Simulation summary

Q: What does r²SCAN shifted to the HSE06 gap give for Rb5Li6B11O22 (C2)?
A: The refractive index n along [010] at λ = 589 nm is 1.54, the n (λ = 589 nm, E at 31° to c) is 1.55 and the refractive index at 589 nm in a direction 48° from the a axis is 1.57.

Task: estimate the r²SCAN+U shifted to the HSE06 gap result for CuNiV4O12 (C2).
Answer: n (λ = 589 nm, E at 8° to c) 2.02, refractive index at 589 nm for light polarized almost perpendicular to the bc plane 2.16 and refractive index n along [010] at λ = 589 nm 2.16

Task: estimate the r²SCAN+rVV10 shifted to the HSE06 gap result for CsBiSnI6 (P312).
Answer: index of refraction at 589 nm for light polarized perpendicular to the c-axis 2.44 and refractive index along the c axis at 589 nm 2.40

Q: What does r²SCAN+rVV10 shifted to the HSE06 gap give for Tl2Se5 (C2/m)?
A: The refractive index at 589 nm for light polarized almost perpendicular to the bc plane is 3.37, the n (λ = 589 nm, E at 7° to c) is 4.77 and the refractive index n along [010] at λ = 589 nm is 4.75.

Task: estimate the r²SCAN+rVV10 shifted to the HSE06 gap result for PdO2 (P63mc).
Answer: index of refraction at 589 nm for light polarized perpendicular to the c-axis 3.48 and refractive index along the c axis at 589 nm 2.71

Task: estimate the r²SCAN shifted to the HSE06 gap result for AgScF5 (Immm).
Answer: refractive index n along [100] at λ = 589 nm 1.63, refractive index n along [010] at λ = 589 nm 1.55 and refractive index along the c axis at 589 nm 1.80

Task: estimate the r²SCAN+U shifted to the HSE06 gap result for K2InUBr6 (C2/m).
Answer: refractive index at 589 nm in a direction 4° from the a axis 1.88, refractive index n along [010] at λ = 589 nm 1.88 and refractive index n for 589 nm light polarised almost normal to the a–b plane 1.90

Q: What does r²SCAN+U shifted to the HSE06 gap give for KMgUBr6 (P-31c)?
A: The index of refraction at 589 nm for light polarized perpendicular to the c-axis is 1.83 and the refractive index along the c axis at 589 nm is 1.78.

Q: What does r²SCAN shifted to the HSE06 gap give for BaAg2Hg2O4 (P4/nbm)?
A: The index of refraction at 589 nm for light polarized perpendicular to the c-axis is 2.58 and the refractive index along the c axis at 589 nm is 2.35.

Q: What does r²SCAN+rVV10 shifted to the HSE06 gap give for C22H13BrO3 (P-1)?
A: The refractive index at 589 nm in a direction 32° from the a axis is 1.71, the real part of the refractive index at 589 nm with the electric field 21° off the b axis is 2.12 and the n (λ = 589 nm, E at 30° to c) is 2.65.

Task: estimate the r²SCAN+U+rVV10 shifted to the HSE06 gap result for CoFeBr6 (C2/m).
Answer: n (λ = 589 nm, E at 12° to c) 2.28, refractive index n along [010] at λ = 589 nm 2.64 and refractive index at 589 nm in a direction 12° from the a axis 2.78

Task: estimate the r²SCAN shifted to the HSE06 gap result for K3LaNd2O6 (C2/m).
Answer: n (λ = 589 nm, E at 34° to c) 1.80, refractive index n along [010] at λ = 589 nm 1.90 and refractive index at 589 nm in a direction 49° from the a axis 1.90

Task: estimate the r²SCAN shifted to the HSE06 gap result for Ca4V2O9 (P-3c1).
Answer: index of refraction at 589 nm for light polarized perpendicular to the c-axis 2.22 and refractive index along the c axis at 589 nm 2.15

Task: estimate the r²SCAN+rVV10 shifted to the HSE06 gap result for C20H24N2O14Rb2 (P-1).
Answer: real part of the refractive index at 589 nm with the electric field 13° off the b axis 1.55, refractive index at 589 nm in a direction 52° from the a axis 1.97 and n (λ = 589 nm, E at 35° to c) 2.08

Q: What does r²SCAN shifted to the HSE06 gap give for Ba2SrWO6 (R-3)?
A: The index of refraction at 589 nm for light polarized perpendicular to the c-axis is 2.08 and the refractive index along the c axis at 589 nm is 2.07.

Task: estimate the r²SCAN+rVV10 shifted to the HSE06 gap result for C16H18Cu4I4N6 (P-1).
Answer: real part of the refractive index at 589 nm with the electric field 39° off the b axis 1.84, n (λ = 589 nm, E at 31° to c) 2.04 and refractive index at 589 nm in a direction 41° from the a axis 2.49

Q: What does r²SCAN+U shifted to the HSE06 gap give for Ca2MnNbO6 (P21/m)?
A: The n (λ = 589 nm, E at 26° to c) is 2.18, the refractive index at 589 nm in a direction 30° from the a axis is 2.26 and the refractive index n along [010] at λ = 589 nm is 2.36.

Task: estimate the r²SCAN shifted to the HSE06 gap result for AuAlO2 (R-3m).
Answer: index of refraction at 589 nm for light polarized perpendicular to the c-axis 3.25 and refractive index along the c axis at 589 nm 2.38

Task: estimate the r²SCAN shifted to the HSE06 gap result for Na7O2I2Cl (I4/mmm).
Answer: index of refraction at 589 nm for light polarized perpendicular to the c-axis 1.77 and refractive index along the c axis at 589 nm 1.78

Task: estimate the r²SCAN+U shifted to the HSE06 gap result for Ba4FeRe2O12 (C2/m).
Answer: refractive index n along [010] at λ = 589 nm 1.90, n (λ = 589 nm, E at 13° to c) 2.05 and refractive index at 589 nm in a direction 33° from the a axis 2.49

Task: estimate the r²SCAN+rVV10 shifted to the HSE06 gap result for C5H18Cl3N5O3RuS (P21).
Answer: refractive index n along [010] at λ = 589 nm 1.69, refractive index at 589 nm in a direction 31° from the a axis 1.71 and n (λ = 589 nm, E at 29° to c) 2.00

Q: What does r²SCAN+rVV10 shifted to the HSE06 gap give for RbSrMgBr5 (C2/c)?
A: The refractive index n at 589 nm for polarisation normal to (100) is 1.68, the refractive index along the c axis at 589 nm is 1.69 and the refractive index n along [010] at λ = 589 nm is 1.69.

Task: estimate the r²SCAN shifted to the HSE06 gap result for double perovskite Ca2GaTaO6.
Answer: n (λ = 589 nm, E at 10° to c) 2.02, refractive index n along [010] at λ = 589 nm 2.03 and refractive index at 589 nm for light polarized almost perpendicular to the bc plane 2.03

Q: What does r²SCAN+rVV10 shifted to the HSE06 gap give for LiBH4·H2O (P21/c)?
A: The refractive index along the c axis at 589 nm is 1.47, the refractive index n at 589 nm for polarisation normal to (100) is 1.50 and the refractive index n along [010] at λ = 589 nm is 1.51.

Q: What does r²SCAN+rVV10 shifted to the HSE06 gap give for Ca(BC4N4)2·3H2O (P-1)?
A: The refractive index at 589 nm in a direction 40° from the a axis is 1.55, the n (λ = 589 nm, E at 39° to c) is 1.58 and the index of refraction at 589 nm for light polarized almost perpendicular to the ac-plane is 1.58.

Q: What does r²SCAN shifted to the HSE06 gap give for CmAsO4 (I41/a)?
A: The index of refraction at 589 nm for light polarized perpendicular to the c-axis is 1.97 and the refractive index along the c axis at 589 nm is 1.95.

Task: estimate the r²SCAN+U+rVV10 shifted to the HSE06 gap result for Rb2MoBr5Cl (Fmm2).
Answer: refractive index n along [100] at λ = 589 nm 2.13, refractive index n along [010] at λ = 589 nm 2.02 and refractive index along the c axis at 589 nm 2.18

Task: estimate the r²SCAN shifted to the HSE06 gap result for Na2SrTa2O7 (I4/mmm).
Answer: index of refraction at 589 nm for light polarized perpendicular to the c-axis 1.95 and refractive index along the c axis at 589 nm 2.00

Q: What does r²SCAN shifted to the HSE06 gap give for GaPO2S2 (P1)?
A: The refractive index at 589 nm in a direction 5° from the a axis is 1.81, the real part of the refractive index at 589 nm with the electric field 28° off the b axis is 2.02 and the n (λ = 589 nm, E at 47° to c) is 2.13.

Task: estimate the r²SCAN shifted to the HSE06 gap result for CaSn(PO4)2 (C2/c).
Answer: refractive index n along [010] at λ = 589 nm 1.66, n (λ = 589 nm, E at 15° to c) 1.67 and refractive index at 589 nm in a direction 43° from the a axis 1.70

Q: What does r²SCAN shifted to the HSE06 gap give for Ag2BeSiSe4 (I-4)?
A: The index of refraction at 589 nm for light polarized perpendicular to the c-axis is 2.78 and the refractive index along the c axis at 589 nm is 2.71.

Task: estimate the r²SCAN shifted to the HSE06 gap result for RbNaO (P4/nmm).
Answer: index of refraction at 589 nm for light polarized perpendicular to the c-axis 1.77 and refractive index along the c axis at 589 nm 1.79